First-principles data

In<sub>7</sub>Sn<sub>5</sub> (Pmm2), Sn-site Al (Al<sub>Sn</sub>) (next to 6 In and 6 Sn), Al doping level: 20%
functional: r²SCAN+SOC
remark: doubtful
density of states within about 0.4 eV of the Fermi level: 0.434 states/eV per atom

TaCu<sub>2</sub>Zn<sub>3</sub> (P4/mmm), neutral Cu antisite on the Ta site (Cu<sub>Ta</sub>), simulation box of 24 atoms
functional: DFT (r2SCAN)
density of states within about 0.4 eV of the Fermi level: 0.347 states/eV per atom

Ba<sub>2</sub>ScPd<sub>4</sub>Sb<sub>3</sub> (C222)
functional: DFT (r2SCAN)
density of states within about 0.4 eV of the Fermi level: 0.537 states/eV per atom

Sr<sub>2</sub>Zn<sub>3</sub>SnGe<sub>4</sub> (P-4m2), neutral Ge antisite on the Zn site (Ge<sub>Zn</sub>) (5-fold site), simulation box of 30 atoms
functional: GAM
density of states within about 0.4 eV of the Fermi level: 0.299 states/eV per atom